Computed values

Q: What does r²SCAN give for AuSc4S2 (Cmcm)?
A: The permittivity at 633 nm (ε1) is -1.2 and the permittivity at 633 nm (ε2) is 11.